{"formula": "ZrZnF6", "sg": "R-3, rhombohedral", "case": "uniaxial strain ∥ [0001]: +1.6%, transverse dimensions constant", "xc": "DFT (r2SCAN)", "strain energy [meV per atom]": -2.376, "uniaxial stress (+ tensile, − compressive) [GPa]": 1.087}